First-principles data

reaction Al(N(CH3)2)2(CH3O)* → Al(N(CH3)2)2* + CH3O* on Al-terminated D023-ZrAl3(110)
functional: rev-vdW-DF2
remark: this method missed its lab check
activation energy (E_a) relative to the adsorbed reactant state: 0.76 eV
apparent activation barrier, referenced to the gas-phase reactant: -2.68 eV

reaction Mo(CH2CHCH2)Cp(CO)2* → Mo(CH2CHCH2)(CO)2* + (Cp)* on Mo(111)
functional: optB88-vdW//rev-vdW-DF2
remark: the same calculation in rev-vdW-DF2 missed its lab check; the barrier may be far too high, as the path may not begin at the reactant's lowest pose; only an estimate, as no saddle converged
activation energy (E_a) relative to the adsorbed reactant state: 1.27 eV
apparent activation barrier, referenced to the gas-phase reactant: -3.35 eV

formation of 2 H* from surface-bound H2 on the (111) facet of Rh with CHC already adsorbed at an areal density of 4.0 nm⁻², 1.01 nm² cell
functional: rev-vdW-DF2
remark: this method missed its lab check on clean surfaces' barriers; the surface itself rearranges; an adsorbed state may be short-lived; the top lies below the separated reactants or products
activation energy (E_a) relative to the adsorbed reactant state: -0.01 eV

the reaction CH3CHC* → CH2CHC* + H* on Al/Cu-terminated θ-CuAl2(101)
functional: r2SCAN+rVV10//rev-vdW-DF2
remark: the same calculation in rev-vdW-DF2 missed its lab check
activation energy (E_a) relative to the adsorbed reactant state: 1.44 eV

H loss from SiH3N(CH3)2* to give SiH2N(CH3)2* and H* on the Si-terminated (10-12) facet of TaSi2 already carrying 15.7 F adatoms per nm², 1.53 nm² cell
functional: rev-vdW-DF2
remark: this method missed its lab check on clean surfaces' barriers; the surface itself rearranges; the layer rearranges into a lower form than its reference; it may split as it lands; the layer has a lower arrangement that the search missed; the barrier may be too high, as the path starts above the reactants' lowest state; counts from the reactant's rearranged layer; the top may be too high, as its layer is in a higher form than the reactant's; the search may have missed a lower arrangement of the layer; may include a further rebuilding of the surface
activation energy (E_a) relative to the adsorbed reactant state: 0.87 eV

reaction Ru(CH3C(O)CHC(CH2)O)(acac)(CO)2* → Ru(acac)(CO)2* + CH3C(O)CHC(CH2)O* on Al/Ru-terminated RuAl(110), acac: acetylacetonate
functional: r2SCAN+rVV10//rev-vdW-DF2
remark: the same calculation in rev-vdW-DF2 missed its lab check; the barrier may be far too high, as the path may not begin at the reactant's lowest pose; the slab's lower magnetic state isn't used
activation energy (E_a) relative to the adsorbed reactant state: 0.71 eV

the reaction CHC(C)NH2* → CHC(C)NH* + H* on Co/Si-terminated CoSi2(110)
functional: RPBE//rev-vdW-DF2
activation energy (E_a) relative to the adsorbed reactant state: 1.12 eV

CH3OH* → CH3O* + H* step on the (0001) facet of Ru precovered with 0.6 p-cymene per nm², 1.59 nm² cell, cymene: p-cymene
functional: rev-vdW-DF2
remark: this method missed its lab check on clean surfaces' barriers
activation energy (E_a) relative to the adsorbed reactant state: 0.67 eV
E_TS − E(separately adsorbed products): 1.30 eV

HCOOH* dissociation to HCOO* and H* on the Ir(111) surface at a Cp precoverage of 1.9 nm⁻², 1.61 nm² cell
functional: rev-vdW-DF2
remark: this method missed its lab check on clean surfaces' barriers; the layer has a lower arrangement that the search missed
activation energy (E_a) relative to the adsorbed reactant state: 0.15 eV
E_TS − E(separately adsorbed products): 0.90 eV

NiSi(010) surface step HN(CH3)2(ad) → N(CH3)2(ad) + H(ad) (Ni/Si-terminated, cell edges b < a < c)
functional: optB88-vdW//rev-vdW-DF2
remark: the same calculation in rev-vdW-DF2 missed its lab check
activation energy (E_a) relative to the adsorbed reactant state: 0.61 eV
apparent activation barrier, referenced to the gas-phase reactant: -0.85 eV

reaction Ni(acac)2* → Ni(acac)* + acac* on Al/Ni-terminated NiAl(110) precovered with 1.2 acac per nm², 1.64 nm² cell, acac: acetylacetonate
functional: rev-vdW-DF2
remark: this method missed its lab check on clean surfaces' barriers; the barrier may be far too high, as the path may not begin at the reactant's lowest pose; the path may rise further; only an estimate, as no saddle converged
activation energy (E_a) relative to the adsorbed reactant state: 0.89 eV
apparent activation barrier, referenced to the gas-phase reactant: -1.33 eV

CH3Br* → CH3* + Br* on the Si/Ti-terminated C54-TiSi2(131) surface (lattice parameters a < b < c)
functional: r2SCAN+rVV10//rev-vdW-DF2
remark: the same calculation in rev-vdW-DF2 missed its lab check
activation energy (E_a) relative to the adsorbed reactant state: 0.53 eV
apparent activation barrier, referenced to the gas-phase reactant: -0.53 eV